DFT results

formula, system, method, net spin on the atom (in its Voronoi cell) [electrons]
diamond cubic Si, "Sn_Si-Zn_Si pair, charge -1, spin 1/2, about C3v symmetry, nucleus: Si with 4 Si at 2.35 to 2.36 Å, 3.91 Å from the atom with the most spin, mean of 3 alike", r2SCAN on HSE06 geometries, 0.029